Simulation summary

At the PET-MAD-S 1.6+D3(BJ) (machine-learned potential) level, CdI2-type magnesium bromide (P3̄m1) (biaxially strained by -0.5% in the (0001) plane) shows a strain-induced change in total energy of 0.316 meV/atom and a half-trace of the in-plane stress tensor (compression negative) of -0.398 GPa.